At the PBE level, SnHfO4 [Cmmm, no. 65] (+2% axial strain in the [100] direction) shows an energy relative to the unstrained cell of 4.600 meV/atom and a uniaxial stress, positive in tension of 6.019 GPa. At the PBE level, GeSi2O6 [C2, no. 5] shows a volume of 13.2 Å³ per atom. According to PBEsol, BiLi3S3 [R3c, no. 161] (same cell size and shape as Li3BiSe3) has a calculated smallest direct gap of 2.604 eV. According to r²SCAN, ordered Hf0.5Zr0.25Ti0.25Si [Pm, no. 6] ((001)-plane biaxial strain: +3%) has a volume of 17.2 Å³ per atom. At the PBEsol level, Cu2Pb [I4/mmm, no. 139] (same cell size and shape as MgCu2) shows a density of states within about 0.2 eV of the Fermi level of 0.380 states/eV per atom and a mean Fermi velocity of 9.288 10⁵ m/s. According to PET-OMAD-S (machine-learned potential), ordered Si0.5Ge0.25Sn0.25 [P3m1, no. 156] (uniaxially strained by +2.25% along [11-20], zero transverse strain) has an energy relative to the unstrained cell of 4.102 meV/atom and a uniaxial stress, positive in tension of 2.415 GPa. At the PBEsol level, ZnPb3S4 [R-3m, no. 166] (same cell size and shape as Pb3ZnSe4) shows a mean distance to the nearest neighbour of 2.913 Å and a mean distance from the S site to its 6 nearest neighbours of 2.955 Å. At the r²SCAN level, NbTi3O8 [P2/m] shows a lattice constant a of 4.665 Å, a lattice constant b of 2.975 Å, a lattice constant c of 9.336 Å, a density of 4.671 g/cm³, a mean distance to the nearest neighbour of 1.972 Å and a β of the conventional cell of 90.52 °. According to PBEsol, Nb2TaC3 [R32, no. 155] (+3% axial strain in the [0001] direction) has a density of states within about 0.2 eV of the Fermi level of 0.812 states/eV per atom, an energy relative to the unstrained cell of 21.10 meV/atom and a uniaxial stress, positive in tension of 19.72 GPa. At the r²SCAN level, Ta5Ge3 [I4/mcm, no. 140] shows a density of states within about 0.4 eV of the Fermi level of 0.349 states/eV per atom. At the optB88-vdW level, ordered MnTe0.5Se0.5 [P3m1, no. 156] (ferromagnetic (11-20) planes stacked antiferromagnetically) shows a largest spin moment on one atom of 4.441 μB and an energy relative to the ferromagnetic start of -213.7 meV per Mn atom. According to PBE, GeSi3 [R3m] has a lowest optical phonon at the zone centre (negative if imaginary) of 94.39 cm⁻¹.